At the DD-PBE0 level, V_O in a-InGaZnO4 (cooling rate 3 K/ps) (Δμ = 0 relative to ½O2, E_F = CBM, sample 7 with 168 atoms) (remark: a learned potential made the glass; not checked against measurements) shows a defect formation energy at the lowest-energy site, q = +2 of 3.53 eV and a defect formation energy at the lowest-energy site, q = 0 of 2.40 eV.